Calculated properties

r2SCAN+rVV10 gives a slab model of the orthorhombic Pca21 Hf₀.₅Zr₀.₅O₂ (011) surface (free-standing, 8 cation layers) (polar axis c, Hf and Zr in alternate planes, with 3 × (O replaced by NH) on each face per 37 Å² cell) (remark: not checked against measurements; it may have no barrier to the lower form; sensitive to the arrangement of H; only metastable; the k-mesh can miss a band edge) an electron affinity (from the bulk band edge, polarization's negative face) of 1.05 eV.